Computed values

compound & theory & remark & result \\
\hline
amorphous Al0.66Hf0.24Y0.1O1.62 & r2SCAN+rVV10 & a learned potential made the glass & harmonic heat capacity (500 K) 0.585 J/(g K); harmonic heat capacity (600 K) 0.612 J/(g K) \\
amorphous silicon yttrium boron oxynitride (Y/(Si+Y+B) = 0.28, B/(Si+Y+B) = 0.14, N/(N+O) = 0.48) & r2SCAN+rVV10 & a learned potential made the glass & harmonic heat capacity (500 K) 0.756 J/(g K); harmonic heat capacity (600 K) 0.803 J/(g K) \\
amorphous Ta62Cu23Ir8Pt7 & DFT (r2SCAN) & a learned potential made the glass; some cells are partly ordered & harmonic heat capacity (100 K) 0.117 J/(g K); harmonic heat capacity (150 K) 0.138 J/(g K); harmonic heat capacity (200 K) 0.147 J/(g K); harmonic heat capacity (250 K) 0.151 J/(g K); harmonic heat capacity (300 K) 0.154 J/(g K); harmonic heat capacity (400 K) 0.156 J/(g K) \\
amorphous As0.26Sb0.31Te0.11Se0.32 & r2SCAN+rVV10 & a learned potential made the glass & harmonic heat capacity (500 K) 0.255 J/(g K); harmonic heat capacity (600 K) 0.256 J/(g K) \\
amorphous silicon calcium oxynitride (Ca/(Si+Ca) = 0.12, N/(N+O) = 0.51) & r2SCAN+rVV10 & a learned potential made the glass & harmonic heat capacity (500 K) 0.943 J/(g K); harmonic heat capacity (600 K) 1.01 J/(g K) \\
amorphous Fe0.66Co0.08B0.17C0.09 & DFT (r2SCAN) & a learned potential made the glass & harmonic heat capacity (500 K) 0.522 J/(g K); harmonic heat capacity (600 K) 0.533 J/(g K) \\
amorphous Zr0.53Nb0.22B0.25 & DFT (r2SCAN) & a learned potential made the glass & harmonic heat capacity (500 K) 0.331 J/(g K); harmonic heat capacity (600 K) 0.336 J/(g K) \\
amorphous Si–C–N (49 at.% Si, 40 at.% C and 11 at.% N, density 2.800 g/cm³) & r2SCAN+rVV10 & a learned potential made the glass & harmonic heat capacity (500 K) 0.998 J/(g K); harmonic heat capacity (600 K) 1.06 J/(g K) \\
amorphous In0.43Sn0.32Al0.25O1.66 & r2SCAN+rVV10 & a learned potential made the glass & harmonic heat capacity (100 K) 0.167 J/(g K); harmonic heat capacity (150 K) 0.251 J/(g K); harmonic heat capacity (200 K) 0.319 J/(g K); harmonic heat capacity (250 K) 0.370 J/(g K); harmonic heat capacity (300 K) 0.409 J/(g K); harmonic heat capacity (400 K) 0.458 J/(g K) \\
amorphous Si0.94Mg0.06O1.94 & r2SCAN+rVV10 & a learned potential made the glass & harmonic heat capacity (100 K) 0.265 J/(g K); harmonic heat capacity (150 K) 0.416 J/(g K); harmonic heat capacity (200 K) 0.543 J/(g K); harmonic heat capacity (250 K) 0.650 J/(g K); harmonic heat capacity (300 K) 0.741 J/(g K); harmonic heat capacity (400 K) 0.879 J/(g K) \\
amorphous Sn59Zn41 oxide & r2SCAN+rVV10 & a learned potential made the glass & harmonic heat capacity (500 K) 0.475 J/(g K); harmonic heat capacity (600 K) 0.490 J/(g K) \\
amorphous Hf0.54Zr0.27Y0.1Si0.09O1.95 & r2SCAN+rVV10 & a learned potential made the glass & harmonic heat capacity (500 K) 0.399 J/(g K); harmonic heat capacity (600 K) 0.413 J/(g K) \\
amorphous Co0.62B0.13P0.25 & DFT (r2SCAN) & a learned potential made the glass & harmonic heat capacity (100 K) 0.220 J/(g K); harmonic heat capacity (150 K) 0.324 J/(g K); harmonic heat capacity (200 K) 0.391 J/(g K); harmonic heat capacity (250 K) 0.434 J/(g K); harmonic heat capacity (300 K) 0.462 J/(g K); harmonic heat capacity (400 K) 0.495 J/(g K) \\
amorphous Hf0.37La0.31Al0.25Zr0.07O1.72 & r2SCAN+rVV10 & a learned potential made the glass & harmonic heat capacity (100 K) 0.147 J/(g K); harmonic heat capacity (150 K) 0.217 J/(g K); harmonic heat capacity (200 K) 0.273 J/(g K); harmonic heat capacity (250 K) 0.314 J/(g K); harmonic heat capacity (300 K) 0.344 J/(g K); harmonic heat capacity (400 K) 0.383 J/(g K) \\
amorphous Si44H38B18 at 1.761 g/cm³ & r2SCAN+rVV10 & a learned potential made the glass; the alloy has partly unmixed & harmonic heat capacity (100 K) 0.339 J/(g K); harmonic heat capacity (150 K) 0.532 J/(g K); harmonic heat capacity (200 K) 0.704 J/(g K); harmonic heat capacity (250 K) 0.848 J/(g K); harmonic heat capacity (300 K) 0.965 J/(g K); harmonic heat capacity (400 K) 1.13 J/(g K) \\
amorphous Zr39La22Si20Y19 oxide & r2SCAN+rVV10 & a learned potential made the glass & harmonic heat capacity (500 K) 0.525 J/(g K); harmonic heat capacity (600 K) 0.544 J/(g K) \\
amorphous Hf0.85Mg0.1La0.05O1.88 & r2SCAN+rVV10 & a learned potential made the glass & harmonic heat capacity (100 K) 0.120 J/(g K); harmonic heat capacity (150 K) 0.179 J/(g K); harmonic heat capacity (200 K) 0.226 J/(g K); harmonic heat capacity (250 K) 0.260 J/(g K); harmonic heat capacity (300 K) 0.286 J/(g K); harmonic heat capacity (400 K) 0.318 J/(g K) \\
amorphous Zr0.5Ta0.19Ti0.17Al0.14O2.025 & r2SCAN+rVV10 & a learned potential made the glass & harmonic heat capacity (500 K) 0.535 J/(g K); harmonic heat capacity (600 K) 0.555 J/(g K) \\
amorphous Ge0.1Se0.57S0.33 & r2SCAN+rVV10 & a learned potential made the glass & harmonic heat capacity (100 K) 0.251 J/(g K); harmonic heat capacity (150 K) 0.306 J/(g K); harmonic heat capacity (200 K) 0.337 J/(g K); harmonic heat capacity (250 K) 0.355 J/(g K); harmonic heat capacity (300 K) 0.366 J/(g K); harmonic heat capacity (400 K) 0.379 J/(g K) \\
amorphous hafnium lanthanum zirconium oxynitride (La/(Hf+La+Zr) = 0.39, Zr/(Hf+La+Zr) = 0.11, N/(N+O) = 0.13) & r2SCAN+rVV10 & a learned potential made the glass & harmonic heat capacity (100 K) 0.137 J/(g K); harmonic heat capacity (150 K) 0.197 J/(g K); harmonic heat capacity (200 K) 0.242 J/(g K); harmonic heat capacity (250 K) 0.274 J/(g K); harmonic heat capacity (300 K) 0.296 J/(g K); harmonic heat capacity (400 K) 0.325 J/(g K) \\
amorphous InGaOx (In:Ga = 71:29) & r2SCAN+rVV10 & a learned potential made the glass & harmonic heat capacity (500 K) 0.449 J/(g K); harmonic heat capacity (600 K) 0.462 J/(g K) \\
amorphous Sb0.47Se0.53 & r2SCAN+rVV10 & a learned potential made the glass & harmonic heat capacity (500 K) 0.249 J/(g K); harmonic heat capacity (600 K) 0.250 J/(g K) \\
amorphous Si71La21B8 oxynitride with 67% N & r2SCAN+rVV10 & a learned potential made the glass & harmonic heat capacity (500 K) 0.676 J/(g K); harmonic heat capacity (600 K) 0.719 J/(g K) \\
amorphous Si15Sb9Te76 & r2SCAN+rVV10 & a learned potential made the glass & harmonic heat capacity (100 K) 0.170 J/(g K); harmonic heat capacity (150 K) 0.191 J/(g K); harmonic heat capacity (200 K) 0.202 J/(g K); harmonic heat capacity (250 K) 0.209 J/(g K); harmonic heat capacity (300 K) 0.212 J/(g K); harmonic heat capacity (400 K) 0.217 J/(g K) \\
amorphous Zr0.55Y0.45O1.775 & r2SCAN+rVV10 & a learned potential made the glass & harmonic heat capacity (500 K) 0.529 J/(g K); harmonic heat capacity (600 K) 0.544 J/(g K) \\
amorphous Si0.76Al0.24O1.88 & r2SCAN+rVV10 & a learned potential made the glass; the cells have voids & harmonic heat capacity (100 K) 0.266 J/(g K); harmonic heat capacity (150 K) 0.419 J/(g K); harmonic heat capacity (200 K) 0.549 J/(g K); harmonic heat capacity (250 K) 0.657 J/(g K); harmonic heat capacity (300 K) 0.748 J/(g K); harmonic heat capacity (400 K) 0.886 J/(g K) \\
amorphous Si0.59Mg0.33Al0.08O1.63 & r2SCAN+rVV10 & a learned potential made the glass & harmonic heat capacity (500 K) 1.01 J/(g K); harmonic heat capacity (600 K) 1.07 J/(g K) \\
amorphous Ge44As6Te50 & r2SCAN+rVV10 & a learned potential made the glass & harmonic heat capacity (100 K) 0.192 J/(g K); harmonic heat capacity (150 K) 0.219 J/(g K); harmonic heat capacity (200 K) 0.231 J/(g K); harmonic heat capacity (250 K) 0.237 J/(g K); harmonic heat capacity (300 K) 0.241 J/(g K); harmonic heat capacity (400 K) 0.244 J/(g K) \\
amorphous Co0.64Zr0.17Fe0.07B0.12 & DFT (r2SCAN) & a learned potential made the glass & harmonic heat capacity (500 K) 0.409 J/(g K); harmonic heat capacity (600 K) 0.414 J/(g K) \\
amorphous Sb29Ge21In10Se40 & r2SCAN+rVV10 & a learned potential made the glass & harmonic heat capacity (100 K) 0.200 J/(g K); harmonic heat capacity (150 K) 0.231 J/(g K); harmonic heat capacity (200 K) 0.245 J/(g K); harmonic heat capacity (250 K) 0.252 J/(g K); harmonic heat capacity (300 K) 0.256 J/(g K); harmonic heat capacity (400 K) 0.261 J/(g K) \\
amorphous As0.4Te0.33Se0.27 & r2SCAN+rVV10 & a learned potential made the glass & harmonic heat capacity (500 K) 0.263 J/(g K); harmonic heat capacity (600 K) 0.264 J/(g K) \\
amorphous boron silicon oxynitride (Si/(B+Si) = 0.33, N/(N+O) = 0.26) & r2SCAN+rVV10 & a learned potential made the glass & harmonic heat capacity (500 K) 1.13 J/(g K); harmonic heat capacity (600 K) 1.23 J/(g K) \\